Simulation summary

PBEsol ΔSCF on r2SCAN+rVV10 geometries predicts that a surface O atom (bonded to H and In, and to Mg of the adsorbate; 0.1 Å above the adsorbate-free surface's top heavy atom) beside the adsorbed product of the step O-Mg(C5H5)* + H2O → O-Mg(OH)* + CpH (earlier: MgCp2 binds at O-H and loses Cp as CpH) on amorphous InGaZnO4 with 6.9 OH per nm² (coverage 0.86 per nm²) (remark: its lab check passed, but had no case like this; one small patch, and a learned potential made the glass; the surface is metastable, as it has a lower form; the product may have lower forms) has a core-level O 1s binding energy (from the vacuum level of the adsorbate-free surface, calibrated to one measured line) of 536.20 eV and a core-level O 1s binding-energy shift (relative to the substrate's own line) of 1.56 eV. r2SCAN ΔSCF on r2SCAN+rVV10 geometries gives a surface O atom (bonded to 3 Mo, and to Hf of the adsorbate; 0.1 Å above the adsorbate-free surface's top heavy atom; one of 2 alike) beside intact adsorbed Hf(OMe)4 on Mo(110), with half a layer of O in threefold hollows (2×1) (coverage 0.89 per nm²) (remark: its lab check passed, but had no case like this) a core-level O 1s binding energy (from the Fermi level, calibrated to one measured line) of 530.60 eV. PBEsol ΔSCF on r2SCAN+rVV10 geometries gives an O atom (in CO; bonded to C) of reacted Mo(CO)6 (split into C5MoO5 (on Al and Ni) and CO (on Ni)) on bare NiAl(110) (coverage 1.08 per nm²) (remark: its lab check passed, but had no case like this; other products may be lower) a core-level O 1s binding energy (from the Fermi level, calibrated to one measured line) of 532.39 eV. r2SCAN ΔSCF on r2SCAN+rVV10 geometries predicts that a surface O atom (bonded to 6 Mg; 2.2 Å below the surface's top heavy atom; one of 12 alike) of fluorinated MgO(111), with 13.1 bridging F per nm² (remark: its lab check passed, but had no case like this) has a core-level O 1s binding energy (from the vacuum level, calibrated to one measured line) of 536.69 eV. r2SCAN ΔSCF on r2SCAN+rVV10 geometries gives an O atom (bonded to C and Ti; one of 4 alike) of gaseous tetraisopropoxotitanium (Ti(OiPr)4) (isolated molecule) a core-level O 1s binding energy (from the vacuum level, calibrated to one measured line) of 536.33 eV, a core-level O 1s binding-energy shift (relative to O bonded to 2 H in gaseous H2O) of -3.57 eV, an initial-state part of the O 1s shift (relative to O bonded to 2 H in gaseous H2O) of -0.69 eV and a final-state (screening) part of the O 1s shift (relative to O bonded to 2 H in gaseous H2O) of -2.88 eV. r2SCAN ΔSCF on r2SCAN+rVV10 geometries predicts that a surface O atom (bonded to 3 Zr; 0.4 Å below the surface's top heavy atom; one of 6 alike) of bare m-ZrO2(-111) surface (remark: its lab check passed, but had no case like this) has a core-level O 1s binding energy (from the vacuum level, calibrated to one measured line) of 534.88 eV, a core-level O 1s binding-energy shift (relative to the substrate's own line) of -0.27 eV, an initial-state part of the O 1s shift (relative to the substrate's own line) of -0.37 eV and a final-state (screening) part of the O 1s shift (relative to the substrate's own line) of 0.10 eV. r2SCAN ΔSCF on r2SCAN+rVV10 geometries predicts that an O atom (bonded to H and C; donating an H bond to O) of intact adsorbed EtCOOH on Ru(0001) surface with a 1/4 ML p(2×2) oxygen adlayer in hcp hollow sites (coverage 0.99 per nm²) (remark: its lab check passed, but had no case like this) has a core-level O 1s binding energy (from the Fermi level, calibrated to one measured line) of 533.29 eV. r2SCAN ΔSCF on r2SCAN+rVV10 geometries predicts that a surface O atom (bonded to Si, and to Si of the adsorbate; 0.5 Å below the adsorbate-free surface's top heavy atom; one of 2 alike) beside the adsorbed product of the step O-H* + O-Si(SiCl3)Cl2* → (O)2Si(SiCl3)Cl* + HCl (earlier: Si2Cl6 binds at O-H and loses Cl as HCl; SiCl3 = trichlorosilyl) on SiO2 (amorphous, 4.1 surface OH per nm²) (coverage 0.69 per nm²) (remark: its lab check passed, but had no case like this; one small patch, and a learned potential made the glass; the surface is metastable, as it has a lower form; the product may have lower forms) has a core-level O 1s binding energy (from the vacuum level of the adsorbate-free surface, calibrated to one measured line) of 538.18 eV, a core-level O 1s binding-energy shift (relative to the substrate's own line) of -0.03 eV, an initial-state part of the O 1s shift (relative to the substrate's own line) of 0.17 eV and a final-state (screening) part of the O 1s shift (relative to the substrate's own line) of -0.20 eV.